First-principles data

compound	space group	functional	band gap at 300 K, with r2SCAN's phonons [eV]
wurtzite ZnO	P63mc	HSE06's gap, shifted by Allen-Heine-Cardona theory (r²SCAN) and a learned potential's expansion (of a structure that only it relaxed)	2.24
AgZn6AlTe2S6	Cm	HSE06's gap, shifted by Allen-Heine-Cardona theory (r²SCAN) and a learned potential's expansion (of a structure that only it relaxed)	2.59
chalcopyrite AgAlS2	-	HSE06's gap, shifted by Allen-Heine-Cardona theory (r²SCAN) and a learned potential's expansion (of a structure that only it relaxed)	2.93
ordered Mg0.25Zn0.75O	#31	HSE06's gap, shifted by Allen-Heine-Cardona theory (r²SCAN) and a learned potential's expansion (of a structure that only it relaxed)	2.86